DFT results

Crystal, System, Theory, Remark, "Average initial-state In 1s binding energy shift of the 15 atoms coordinated by 5 O, relative to the average over all In atoms [eV]", "Average initial-state In 1s binding energy shift of the 7 atoms coordinated by 6 O, relative to the average over all In atoms [eV]"
amorphous InGaZnO4 of low density (5.24 g/cm³), "24 In atoms, defect-free, quenched sample 3", r²SCAN, not checked against measurements; a learned potential made the glass, 0.06, -0.29